{"formula": "brucite MgH2O2", "sg": "P-3m1, no. 164", "case": "under biaxial strain of +1% in the (0001) plane", "xc": "PET-OMat-S+D3(BJ) (machine-learned potential)", "strain energy per atom [meV/atom]": 1.002, "avg. in-plane stress (+ = tension) [GPa]": 1.988}
{"formula": "AlBP2", "sg": "R3m, no. 160", "case": "[0001] axis strained uniaxially by +1.6%", "xc": "optB88-vdW", "strain energy per atom [meV/atom]": 3.150, "tension-positive uniaxial stress [GPa]": 3.765}
{"formula": "antifluorite Be2C", "case": "[111] axis strained uniaxially by +0.8%", "xc": "PET-OMAD-S+D3(BJ) (machine-learned potential)", "strain energy per atom [meV/atom]": 0.591, "tension-positive uniaxial stress [GPa]": 3.602}
{"formula": "alpha-Sn", "sg": "Fd-3m", "case": "-1.6% uniaxial strain along [110]", "xc": "PET-OMAD-S (machine-learned potential)", "strain energy per atom [meV/atom]": 1.522, "tension-positive uniaxial stress [GPa]": -0.856}
{"formula": "CaGaSiH", "sg": "P3m1", "case": "+3% biaxial strain in the (0001) plane", "xc": "MACE-MPA-0 (machine-learned potential)", "strain energy per atom [meV/atom]": 13.31, "avg. in-plane stress (+ = tension) [GPa]": 3.981}
{"formula": "CdO", "sg": "Fm-3m", "case": "+1.5% biaxial strain in the (111) plane, other dimensions held", "xc": "SevenNet-0 (machine-learned potential)", "strain energy per atom [meV/atom]": 5.517, "avg. in-plane stress (+ = tension) [GPa]": 4.175}
{"formula": "hexagonal close-packed Ti", "case": "under biaxial strain of -1.6% in the (0001) plane", "xc": "PET-MAD-S 1.6 (machine-learned potential)", "strain energy per atom [meV/atom]": 5.730, "avg. in-plane stress (+ = tension) [GPa]": -3.318}
{"formula": "BaCu2S2", "sg": "I4/mmm", "case": "+2% biaxial strain in the (001) plane", "xc": "AM05", "strain energy per atom [meV/atom]": 5.579, "avg. in-plane stress (+ = tension) [GPa]": 2.303}
{"formula": "zinc-blende SiGe", "sg": "F-43m", "case": "-2.4% biaxial strain in the (001) plane, other dimensions held", "xc": "r2SCAN meta-GGA", "strain energy per atom [meV/atom]": 16.83, "avg. in-plane stress (+ = tension) [GPa]": -5.484}
{"formula": "O3-NaScO2", "sg": "R-3m", "case": "+1% biaxial strain in the (0001) plane", "xc": "PW91", "strain energy per atom [meV/atom]": 2.097, "avg. in-plane stress (+ = tension) [GPa]": 3.017}
{"formula": "ordered Sc0.5Al0.5N", "sg": "P-4m2, no. 115", "case": "under biaxial strain of -2.4% in the (001) plane", "xc": "r2SCAN+rVV10", "strain energy per atom [meV/atom]": 9.372, "avg. in-plane stress (+ = tension) [GPa]": -5.254}
{"formula": "2H-SiC", "case": "under biaxial strain of -1.5% in the (10-10) plane", "xc": "PBE+D3(BJ)", "strain energy per atom [meV/atom]": 8.400, "avg. in-plane stress (+ = tension) [GPa]": -8.773}